Simulation summary

Q: What does DFT-r2SCAN give for HgGa2Te2Se2 [P1]?
A: The directionally averaged hole effective mass (harmonic mean) is 0.256 m_0, the G_VRH is 18.66 GPa, the polycrystalline Young's modulus (Hill) is 47.22 GPa, the ν (Hill average) is 0.265 and the polycrystalline P-wave velocity is 3.107 km/s.

Task: estimate the SOGGA11 result for Sr3MgFe2O9 [P-3m1] ((0001) in-plane biaxial strain of -4.5%, no out-of-plane cell relaxation).
Answer: directionally averaged hole effective mass (harmonic mean) 1.205 m_0 and largest atomic spin magnetic moment 2.105 μB

Q: What does DFT-PBEsol give for hexagonal La2O3 [P-3m1] (+1.5% shear strain between [1-100] and [0001]) (remark: doubtful)?
A: The directionally averaged hole effective mass (harmonic mean) is 1.526 m_0.

Task: estimate the HSE06+D3 result for Te2Se [P63mc] (+1.5% uniaxial strain along [0001]) (remark: doubtful).
Answer: directionally averaged hole effective mass (harmonic mean) 0.347 m_0

Q: What does r2SCAN+D3(BJ) give for C6H4BrNO3 [P21/c] (at 1 GPa)?
A: The directionally averaged hole effective mass (harmonic mean) is 1.268 m_0.

Q: What does r2SCAN+D3(BJ) give for Ga2SeS [P21/m]?
A: The directionally averaged hole effective mass (harmonic mean) is 0.395 m_0, the G_VRH is 20.90 GPa and the polycrystalline Young's modulus (Hill) is 48.42 GPa.

Task: estimate the GLLB-SC result for LiInTe2 [I-42d] (on the lattice of LiGaTe2).
Answer: directionally averaged hole effective mass (harmonic mean) 0.385 m_0

Task: estimate the DFT-PBEsol result for Rb2MgCdF6 [Fm-3m] ((001) in-plane biaxial strain of +2%, no out-of-plane cell relaxation) (remark: doubtful: two programs disagree under PBEsol).
Answer: directionally averaged hole effective mass (harmonic mean) 2.775 m_0

Task: estimate the mBJ result for ScHfNO2 [I212121] (under biaxial strain of +1% in the (001) plane).
Answer: directionally averaged hole effective mass (harmonic mean) 1.099 m_0

Q: What does LAK give for Pb3GeSe4 [I4/mmm]?
A: The directionally averaged hole effective mass (harmonic mean) is 0.168 m_0.

Task: estimate the GLLB-SC result for NaCu2VS4 [P-42m] (uniaxial strain ∥ [110]: -1.2%) (remark: doubtful).
Answer: directionally averaged hole effective mass (harmonic mean) 0.803 m_0

Task: estimate the rev-vdW-DF2 result for GaScN2 [P-3m1] (remark: doubtful).
Answer: directionally averaged hole effective mass (harmonic mean) 0.333 m_0

Task: estimate the DFT (LDA) result for CaK2Se2 [P-3m1] (under biaxial strain of +0.8% in the (10-10) plane) (remark: doubtful).
Answer: directionally averaged hole effective mass (harmonic mean) 2.212 m_0

Q: What does DFT-HSE06 give for Rb3SbF6 [R3] (remark: doubtful)?
A: The directionally averaged hole effective mass (harmonic mean) is 6.840 m_0.

Q: What does r2SCAN+D4 give for C5H3I2N [Fmm2] (pressure: 1 GPa)?
A: The directionally averaged hole effective mass (harmonic mean) is 0.936 m_0.

Task: estimate the DFT-PBEsol result for Ga2Al2Te5Se [P1].
Answer: directionally averaged hole effective mass (harmonic mean) 0.281 m_0

Q: What does AK13 give for CsKInBi [R3m] (at 1.5 GPa)?
A: The directionally averaged hole effective mass (harmonic mean) is 1.043 m_0.

Task: estimate the DFT-r2SCAN result for layered perovskite La2Ti2O7 [P21].
Answer: directionally averaged hole effective mass (harmonic mean) 2.244 m_0

Task: estimate the DFT-PBEsol result for Al5GaP5As [Pmm2] (applied [001]–[010] shear of +4.5%).
Answer: directionally averaged hole effective mass (harmonic mean) 0.315 m_0, strain-induced change in total energy 7.699 meV atom⁻¹ and shear component of the stress tensor 2.637 GPa

Task: estimate the DFT (LDA) result for C7H6Cl4N2O2 [Cc] (pressure: 4 GPa).
Answer: directionally averaged hole effective mass (harmonic mean) 5.095 m_0

Task: estimate the DFT-r2SCAN result for SnZnSeTe [Cc] (remark: doubtful: it relaxed to a cell whose proportions differ from the given one's by over 8%).
Answer: directionally averaged hole effective mass (harmonic mean) 0.445 m_0

Q: What does DFT-PBEsol give for HfZr3SiO10 [R3m] (remark: doubtful)?
A: The directionally averaged hole effective mass (harmonic mean) is 5.775 m_0.

Q: What does MS-B86bl give for wurtzite-derived ZnSiN2 (applied [001]–[100] shear of +3%)?
A: The directionally averaged hole effective mass (harmonic mean) is 1.176 m_0.

Task: estimate the rev-vdW-DF2 result for LuAlH6 [R-3m] (remark: doubtful).
Answer: directionally averaged hole effective mass (harmonic mean) 0.426 m_0